Simulation summary

| crystal | symmetry | case | method | remark | energy relative to the P3m1 order with 20% unlike pairs [meV/atom] |
|---|---|---|---|---|---|
| Si2SbAsTe5 | P3m1 | P3m1 order with 30% unlike pairs | DFT (LDA) | doubtful: it includes the strain energy of another functional's geometry | -7.114 |